3C-SiC [F-43m], K on C's site, charge +3, no free-carrier scattering, 1e20 defects/cm³ by HSE06 (partly with r²SCAN force constants) + T-matrix and Boltzmann transport (remark: the same calculation in r2SCAN missed its lab check on dopants that give free carriers; the defect's scattering is probably a little low; from a small supercell, whose images affect the defect strongly) => defect contribution to the mean phonon scattering rate at 2 THz 1.1 ns⁻¹, defect contribution to the mean phonon scattering rate at 3 THz 220 ns⁻¹, defect contribution to the mean phonon scattering rate at 4 THz 43 ns⁻¹, defect contribution to the mean phonon scattering rate at 6 THz 44 ns⁻¹, defect contribution to the mean phonon scattering rate at 8 THz 150 ns⁻¹, defect contribution to the mean phonon scattering rate at 12 THz 160 ns⁻¹
rutile tin dioxide [P42/mnm, no. 136], Au_{Sn} center, charge +1, defect conc. 1E20 cm-3, w/o free-carrier scattering by PBEsol (partly with r²SCAN force constants) + T-matrix and Boltzmann transport (remark: the same calculation in r2SCAN missed its lab check on dopants that give free carriers; the defect's scattering is probably a little low) => defect contribution to the mean phonon scattering rate at 1.5 THz 1.1 ns⁻¹, defect contribution to the mean phonon scattering rate at 2 THz 3.7 ns⁻¹, defect contribution to the mean phonon scattering rate at 3 THz 28 ns⁻¹, defect contribution to the mean phonon scattering rate at 4 THz 60 ns⁻¹, defect contribution to the mean phonon scattering rate at 6 THz 66 ns⁻¹, defect contribution to the mean phonon scattering rate at 8 THz 52 ns⁻¹
indium gallium zinc oxide (ZnInGaO4) [R3m, no. 160], Se_{O} center, ordered structure, O site coordinated by 1 Ga and 3 Zn, neutral charge state, defect concentration 1×10²⁰ cm⁻³ by PBEsol (partly with r²SCAN force constants) + T-matrix and Boltzmann transport (remark: the same calculation in r2SCAN missed its lab check; the real, disordered material conducts heat much less well) => defect contribution to the mean phonon scattering rate at 0.5 THz 0.016 ns⁻¹, defect contribution to the mean phonon scattering rate at 1 THz 0.41 ns⁻¹, defect contribution to the mean phonon scattering rate at 1.5 THz 5.1 ns⁻¹, defect contribution to the mean phonon scattering rate at 2 THz 120 ns⁻¹, defect contribution to the mean phonon scattering rate at 3 THz 65 ns⁻¹, defect contribution to the mean phonon scattering rate at 4 THz 64 ns⁻¹
zinc oxide (ZnO), N_{O} center, charge -1, defect conc. 1E20 cm-3, w/o free-carrier scattering by PBEsol (partly with r²SCAN force constants) + T-matrix and Boltzmann transport (remark: the same calculation in r2SCAN missed its lab check on dopants that give free carriers; the defect's scattering is probably a little low) => defect contribution to the mean phonon scattering rate at 1.5 THz 0.26 ns⁻¹, defect contribution to the mean phonon scattering rate at 2 THz 0.74 ns⁻¹, defect contribution to the mean phonon scattering rate at 3 THz 9.5 ns⁻¹, defect contribution to the mean phonon scattering rate at 4 THz 7.1 ns⁻¹
gallium arsenide (GaAs), Mg_{Ga} center, charge -1, defect conc. 1E20 cm-3, w/o free-carrier scattering by PBEsol (partly with r²SCAN force constants) + T-matrix and Boltzmann transport (remark: the same calculation in r2SCAN missed its lab check on dopants that give free carriers; the defect's scattering is probably a little low) => defect contribution to the mean phonon scattering rate at 0.5 THz 0.036 ns⁻¹, defect contribution to the mean phonon scattering rate at 1 THz 0.74 ns⁻¹, defect contribution to the mean phonon scattering rate at 1.5 THz 9.5 ns⁻¹, defect contribution to the mean phonon scattering rate at 2 THz 38 ns⁻¹, defect contribution to the mean phonon scattering rate at 3 THz 24 ns⁻¹, defect contribution to the mean phonon scattering rate at 4 THz 6.1 ns⁻¹
aluminum nitride (AlN), Ti_{Al} center, charge +1, defect conc. 1E20 cm-3, w/o free-carrier scattering by PBEsol (partly with r²SCAN force constants) + T-matrix and Boltzmann transport (remark: the same calculation in r2SCAN missed its lab check on dopants that give free carriers; the defect's scattering is probably a little low) => defect contribution to the mean phonon scattering rate at 2 THz 0.28 ns⁻¹, defect contribution to the mean phonon scattering rate at 3 THz 1.6 ns⁻¹, defect contribution to the mean phonon scattering rate at 4 THz 6.2 ns⁻¹, defect contribution to the mean phonon scattering rate at 6 THz 74 ns⁻¹, defect contribution to the mean phonon scattering rate at 8 THz 46 ns⁻¹, defect contribution to the mean phonon scattering rate at 12 THz 35 ns⁻¹
indium arsenide (InAs), Sn_{As} center, charge -1, defect conc. 1E20 cm-3, w/o free-carrier scattering by r²SCAN + T-matrix and Boltzmann transport (remark: this method missed its lab check on dopants that give free carriers; the defect's scattering is probably a little low; the host's gap nearly or wholly closes in this functional) => defect contribution to the mean phonon scattering rate at 0.5 THz 0.047 ns⁻¹, defect contribution to the mean phonon scattering rate at 1 THz 2.3 ns⁻¹, defect contribution to the mean phonon scattering rate at 1.5 THz 67 ns⁻¹, defect contribution to the mean phonon scattering rate at 2 THz 34 ns⁻¹
beta-silicon nitride, O_{i} center, charge -2, defect conc. 1E20 cm-3, w/o free-carrier scattering by HSE06 (partly with r²SCAN force constants) + T-matrix and Boltzmann transport (remark: the same calculation in r2SCAN missed its lab check on dopants that give free carriers; the defect's scattering is probably a little low; this method makes the pure crystal's conductivity far too high) => defect contribution to the mean phonon scattering rate at 2 THz 0.38 ns⁻¹, defect contribution to the mean phonon scattering rate at 3 THz 5.0 ns⁻¹, defect contribution to the mean phonon scattering rate at 4 THz 8.2 ns⁻¹, defect contribution to the mean phonon scattering rate at 6 THz 130 ns⁻¹, defect contribution to the mean phonon scattering rate at 8 THz 130 ns⁻¹, defect contribution to the mean phonon scattering rate at 12 THz 130 ns⁻¹
C [Fd-3m], Ga on C's site, charge -1, no free-carrier scattering, 1e20 defects/cm³ by PBEsol (partly with r²SCAN force constants) + T-matrix and Boltzmann transport (remark: the same calculation in r2SCAN missed its lab check on dopants that give free carriers) => defect contribution to the mean phonon scattering rate at 4 THz 1.8 ns⁻¹, defect contribution to the mean phonon scattering rate at 6 THz 24 ns⁻¹, defect contribution to the mean phonon scattering rate at 8 THz 610 ns⁻¹, defect contribution to the mean phonon scattering rate at 12 THz 87 ns⁻¹, defect contribution to the mean phonon scattering rate at 16 THz 100 ns⁻¹, defect contribution to the mean phonon scattering rate at 24 THz 95 ns⁻¹
aluminum arsenide (AlAs), C_{Al} center, charge -1, defect conc. 1E20 cm-3, w/o free-carrier scattering by r²SCAN + T-matrix and Boltzmann transport (remark: this method missed its lab check on dopants that give free carriers; the defect's scattering is probably a little low) => defect contribution to the mean phonon scattering rate at 0.5 THz 0.046 ns⁻¹, defect contribution to the mean phonon scattering rate at 1 THz 0.84 ns⁻¹, defect contribution to the mean phonon scattering rate at 1.5 THz 5.3 ns⁻¹, defect contribution to the mean phonon scattering rate at 2 THz 22 ns⁻¹, defect contribution to the mean phonon scattering rate at 3 THz 35 ns⁻¹, defect contribution to the mean phonon scattering rate at 4 THz 35 ns⁻¹
monoclinic hafnium oxide, Fe_{Hf} center, charge state -1, 5 unpaired electrons, free-carrier scattering neglected, defect concentration 1 × 10²⁰ cm⁻³ by PBEsol (partly with r²SCAN force constants) + T-matrix and Boltzmann transport (remark: the same calculation in r2SCAN missed its lab check on dopants that give free carriers; the defect's scattering is probably a little low; leaves out scattering by the defect's spin or reorientation; the host's anharmonic force constants fit less well than usual) => defect contribution to the mean phonon scattering rate at 1.5 THz 3.0 ns⁻¹, defect contribution to the mean phonon scattering rate at 2 THz 11 ns⁻¹, defect contribution to the mean phonon scattering rate at 3 THz 31 ns⁻¹, defect contribution to the mean phonon scattering rate at 4 THz 38 ns⁻¹, defect contribution to the mean phonon scattering rate at 6 THz 41 ns⁻¹, defect contribution to the mean phonon scattering rate at 8 THz 74 ns⁻¹
sapphire (alumina), Y_{Al} center, neutral defects at 1e20 cm⁻³ by PBEsol (partly with r²SCAN force constants) + T-matrix and Boltzmann transport (remark: the same calculation in r2SCAN missed its lab check) => defect contribution to the mean phonon scattering rate at 2 THz 1.6 ns⁻¹, defect contribution to the mean phonon scattering rate at 3 THz 26 ns⁻¹, defect contribution to the mean phonon scattering rate at 4 THz 220 ns⁻¹, defect contribution to the mean phonon scattering rate at 6 THz 120 ns⁻¹, defect contribution to the mean phonon scattering rate at 8 THz 120 ns⁻¹, defect contribution to the mean phonon scattering rate at 12 THz 150 ns⁻¹
cubic boron arsenide [F-43m, no. 216], Cr_{i} center, neutral defects at 1e20 cm⁻³ by r²SCAN + T-matrix and Boltzmann transport (remark: this method missed its lab check) => defect contribution to the mean phonon scattering rate at 1.5 THz 0.47 ns⁻¹, defect contribution to the mean phonon scattering rate at 2 THz 1.7 ns⁻¹, defect contribution to the mean phonon scattering rate at 3 THz 19 ns⁻¹, defect contribution to the mean phonon scattering rate at 4 THz 160 ns⁻¹, defect contribution to the mean phonon scattering rate at 6 THz 120 ns⁻¹, defect contribution to the mean phonon scattering rate at 8 THz 88 ns⁻¹
silicon (Si), Pd_{Si} center, neutral defects at 1e20 cm⁻³ by r²SCAN + T-matrix and Boltzmann transport (remark: this method missed its lab check; rough, as its electronic state depends on the k-points; rough, as an atom is too loosely held to be harmonic) => defect contribution to the mean phonon scattering rate at 1 THz 450 ns⁻¹, defect contribution to the mean phonon scattering rate at 1.5 THz 66 ns⁻¹, defect contribution to the mean phonon scattering rate at 2 THz 81 ns⁻¹, defect contribution to the mean phonon scattering rate at 3 THz 280 ns⁻¹, defect contribution to the mean phonon scattering rate at 4 THz 150 ns⁻¹, defect contribution to the mean phonon scattering rate at 6 THz 130 ns⁻¹
β-gallium oxide, oxygen vacancies, threefold-coordinated O site with two tetrahedral Ga neighbors, neutral charge state, defect concentration 1 × 10²⁰ cm⁻³ by r²SCAN + T-matrix and Boltzmann transport (remark: this method missed its lab check; the longest shear waves are probably too slow; a lower structure may have been missed; this charge state may not be the stable one) => defect contribution to the mean phonon scattering rate at 1 THz 0.14 ns⁻¹
zinc-blende GeSi [F-43m, no. 216], Al_{Si} center, ordered host, 1×10²⁰ defects per cm³ in charge state -1, excluding free-carrier scattering by HSE06 (partly with r²SCAN force constants) + T-matrix and Boltzmann transport (remark: the same calculation in r2SCAN missed its lab check on dopants that give free carriers; the change in the bonds probably reaches beyond the atoms calculated; the real, disordered material conducts heat much less well) => defect contribution to the mean phonon scattering rate at 0.5 THz 0.0027 ns⁻¹, defect contribution to the mean phonon scattering rate at 1 THz 0.046 ns⁻¹, defect contribution to the mean phonon scattering rate at 1.5 THz 0.28 ns⁻¹, defect contribution to the mean phonon scattering rate at 2 THz 1.4 ns⁻¹, defect contribution to the mean phonon scattering rate at 3 THz 32 ns⁻¹, defect contribution to the mean phonon scattering rate at 4 THz 21 ns⁻¹